First-principles data

PBE+U gives Cs2K4Mn2O7 [No. 7] a total magnetic moment per atom of 0.00 μB/atom.
PBEsol predicts that Mn2FePtZn4 [No. 47] (+2% uniaxial strain along [100], other dimensions held) has a total magnetic moment per atom of 1.07 μB/atom.